Computed values

| formula | symmetry | case | method | remark | result |
|---|---|---|---|---|---|
| AgTl$_{3}$ | No. 225 | - | MACE-MPA-0 (machine-learned potential) | doubtful: the cell and its end members may not have kept one structure | energy of mixing from Tl and Ag in the Im-3m structure 106.0 meV/atom |
| (1 1 0)-oriented ZrGeTe$_{4}$ surface | No. 36 | 7.7 Å thick layer | HSE06@PBE | - | electron affinity 4.06 eV |
| ZrHO | No. 216 | - | MACE-MPA-0 (machine-learned potential) | - | energy of mixing from ZrH2 and ZrO2 in the Fm-3m structure 167.8 meV/atom |
| PdTaNbS6 | Cm | sheet, 2 layers | rev-vdW-DF2 | - | work function 5.71 eV |
| Si8GeC3 | Pm | - | PET-MAD-S 1.6 (machine-learned potential) | doubtful: the cell and its end members may not have kept one structure | energy of mixing from Si2C and Si2Ge in the Pm structure -33.00 meV/atom |
| GeSiC$_{2}$ | No. 115 | neutral V$_\text{C}$, 32-atom supercell, referenced to the pure elements | PET-OMat-S+D3(BJ) (machine-learned potential) | - | formation energy 2.96 eV |
| Si$_{4}$GeSn$_{3}$ | No. 160 | - | GFN1-xTB (tight binding) | - | elastic constant C44 23.54 GPa; Poisson's ratio (Hill average) 0.326; Vickers hardness (empirical estimate) 3.789 GPa |
| ZnHgSeTe | No. 156 | - | DFT (PBEsol) | - | theoretical gap between filled and empty levels 0.000 eV |
| α-Ga$_{2}$O$_{3}$ | - | neutral V$_\text{O}$, calculated in a cell of 40 atoms | r2SCAN meta-GGA | - | mean outward shift of the defect site's first shell of neighbours -0.089 Å; largest shift of a host atom 0.302 Å |
| Ge$_{3}$Si$_{11}$ | No. 160 | neutral V$_\text{Ge}$ (next to 3 Ge and 1 Si), calculated in a cell of 42 atoms | DFT (PBE) | - | net spin moment of the cell 0.002 μB; largest spin moment on one atom 0.001 μB |
| (0 0 1)-oriented WCoP surface | No. 62 | 6.7 Å thick layer | DFT (PBEsol) | - | mean distance to the nearest neighbour 2.235 Å; distance between the film's outermost nuclei 5.444 Å; shortest distance between two atoms 2.139 Å |
| WMoS3Te | P3m1 | - | vdW-DF | - | theoretical widest gap near the Fermi level 0.556 eV; theoretical gap between filled and empty levels 0.556 eV |
| CuAu-ordered InGaSb2 | P-4m2 | - | PBE+D3(BJ) | - | bulk modulus 45 GPa |
| (1 0 0)-oriented Bi$_{2}$Se$_{3}$ surface | No. 62 | 11.7 Å thick layer | HSE06@PBE | - | ionization potential 5.58 eV |
| SiGe | No. 12 | N$_\text{Ge}$, -1% biaxial strain in the (11$\bar{2}$0) plane (cubic {110}), 5.56% N substitution | DFT (PBEsol) | - | lattice constant a 6.721 Å; lattice constant b 3.868 Å; lattice constant c 6.713 Å; change in volume per atom -1.839 % |
| monoclinic HfO2 | P21/c | Sc substituting for Hf, 1 in 8 | SevenNet-0 (machine-learned potential) | - | substitution energy 2.49 eV |